Calculated properties

| formula | symmetry | case | method | remark | result |
|---|---|---|---|---|---|
| (010) RuPSe surface | P21/c | terminated by PSe over Ru, from the bulk band edges | HSE06 | - | electron affinity 4.54 eV |
| Sn2Ni4Sr | I4/mcm | Ni_Sn + Sn_Ni antisite pair, charge: 0 | r2SCAN | - | close anti-site pair energy 1.78 eV |
| (010) MgCaSrSbP surface | Cmc21 | terminated by Sr over P | r²SCAN+rVV10 | - | surface formation energy 0.98 J m⁻² |
| α-GaN | - | interstitial manganese atom | r²SCAN with HSE06 band edges | - | ε(3+/2+) − E_v 0.14 eV; E_c − ε(3+/2+) 3.05 eV; ε(2+/+) − E_v 2.55 eV; E_c − ε(2+/+) 0.64 eV; ε(+/0) − E_v 2.89 eV; E_c − ε(+/0) 0.30 eV |
| monoclinic Ga2O3 | - | defect pair of fluorine replacing oxygen and the oxygen self-interstitial | HSE06 | the host may rearrange around F_O–O_i(+2); shallow levels aren't counted | highest thermodynamically stable charge state 2 e |
| pyrochlore Hf2La2O7 | Fd-3m | oxygen self-interstitial | HSE06 | - | ε(+/0) − E_v 0.94 eV; E_c − ε(+/0) 5.04 eV; ε(0/2-) − E_v 1.59 eV; E_c − ε(0/2-) 4.39 eV |
| AlInMgTe4 | I-4 | chromium replacing magnesium | r²SCAN+rVV10 with HSE06 band edges | - | spectral width of the emission at room temperature (h⁺ capture, initial q = -1) 0.21 eV |
| CaCu2O3 | Cmmm | neutral Cu vacancy, Cu-rich | r2SCAN | - | formation energy 1.96 eV |